Calculated properties

DFT-r2SCAN gives Sc incorporated on the Sn sublattice (Sc$_{Sn}$) (10-fold site) in Pt2 Sn3 (P6$_{3}$/mmc, hexagonal) (4.17% Sc substitution) an electronic density of states near the Fermi level (within about 0.4 eV) of 0.308 states/eV per atom. DFT-HSE06 gives S incorporated on the N sublattice (S$_{N}$) in manganese mononitride (MnN) (I4/mmm, tetragonal) (1 of 16 replaced) an electronic density of states near the Fermi level (within about 0.4 eV) of 0.206 states/eV per atom, a spin polarization near E$_{F}$ of -6.39 % and a largest local magnetic moment (spin contribution) of 3.647 μB. DFT-PBEsol gives Bi2 K1 Mg2 Na1 (P4mm, tetragonal) an elastic stiffness coefficient c$_{44}$ of 8.63 GPa, a ν$_{H}$ of 0.270, a longitudinal acoustic velocity (polycrystalline average) of 2.872 km s⁻¹, a transverse wave speed c$_{T}$ in a polycrystalline solid of 1.613 km s⁻¹ and a Debye characteristic temperature from elastic data of 170.2 K. DFT-HSE06 gives the Al1 N1 Ni1 O1 (100) surface (P4/nmm, tetragonal) (5.3-Å-thick slab) a largest local magnetic moment (spin contribution) of 1.436 μB. MACE-MPA-0 (machine-learned potential) predicts that aluminum(III) oxide (Al$_{2}$O$_{3}$) (P6$_{3}$/mmc, hexagonal) has a heat of formation of -3.08 eV per atom. In experiments on Al2O3 (α, R-3c), the formation enthalpy is -1675.7 kJ/mol. DFT-r2SCAN gives a neutral Ba vacancy defect (Vac$_{Ba}$) (14-fold site) in Ag2 Ba4 O1 (P2$_{1}$/m, monoclinic) (28-atom simulation cell) a largest displacement of a host atom of 0.572 Å. DFT (LDA) gives Sb substituting for Si (site 3 of 9) in SnSi3 (P3m1) (1 in 27) an electronic density of states near the Fermi level (within about 0.4 eV) of 0.188 states/eV per atom. WC gives a (10-10)-oriented film of Al1 Ga2 Zr6 (≈13-Å-thick layer with the outermost Ga substituted by In, indices in the ordered crystal's lattice basis) an electronic density of states near the Fermi level (within about 0.2 eV) of 1.318 states/eV per atom. DFT-PBEsol gives PdAl2 (Fm-3m) (remark: doubtful) an electronic density of states near the Fermi level (within about 0.4 eV) of 0.344 states/eV per atom. DFT-r2SCAN predicts that Rh incorporated on the Ti sublattice (Rh$_{Ti}$) in B2 TiCo (1 of 16 replaced) has a unit-cell parameter a of 2.983 Å, an average bond length at the dopant site (8 nearest neighbors) of 2.624 Å and a volumetric strain based on volume per atom of -0.520 %. DFT-r2SCAN predicts that the Ag1 La1 Sb2 (100) surface (P4/nmm, tetragonal) (8.8-Å-thick slab) has a surface formation energy of 0.89 J/m^2. DFT-r2SCAN gives a neutral Se-on-Au antisite in Au3TaSe4 (P-43m) (32-atom cell, from the pure elements) an E$_{f}$ of 2.90 eV.